Simulation summary

Crystal & Space group & Functional & Remark & Electron effective mass [m₀] \\
\hline
BaSrAuO2I & C2/m & r²SCAN & doubtful & 0.66 \\
BiCuHfS4 & Imma & GAM & - & 0.41 \\
YAlCO & R-3m & HSE12 & - & 0.40 \\
BiPTe2S & P2/m & MS1 & doubtful: the gap is so narrow that the bands may be inverted & 0.10 \\
Li4CaN2 & I41/amd & vdW-DF2 & - & 0.33 \\
Cs2TeF4Br2 & I4/mmm & GGA-PBEsol & doubtful & 0.77 \\
Rb2CdO2 & Ibam & GGA-PBEsol & - & 0.33 \\
LuScO2S & P4mm & GGA-PBEsol & - & 0.77 \\
ScClI2 & C2/m & vdW-DF3-opt1 & doubtful & 1.31 \\
AgHg2GaS4 & I-42m & r²SCAN & - & 0.08 \\
BaGe2Br6 & C2/m & optB88-vdW & - & 0.54 \\
Rb2NaAsBr2Cl4 & I4/mmm & HSE & - & 0.50 \\
BaCa2I2Br4 & C2 & r²SCAN & - & 0.84 \\
Ca3VO4 & Cmmm & HISS & not the ground state; doubtful & 0.55 \\
InAl5AsSb5 & P3m1 & rSCAN & - & 0.11 \\
TiSi3C4 & P3m1 & GLLB-SC & - & 1.08 \\
Sr2ScBiO6 & I4/m & r²SCAN & - & 0.54 \\
ZnThBr6 & C2/m & HSE06+D3(BJ) & - & 0.53 \\
KNaSe & P4/nmm & r²SCAN+D4 & - & 0.27 \\
Si3CO8 & P1 & GGA-PBEsol & - & 0.60 \\
Li2HfBr6 & P-31m & LDA & doubtful & 1.64 \\
BaSrMgAs2 & Cmc21 & r²SCAN & - & 0.36 \\
Mg3Zn2Se5 & I-4m2 & EV93 & - & 0.21 \\
CsAuZnSe2 & Cmme & r²SCAN & - & 0.34 \\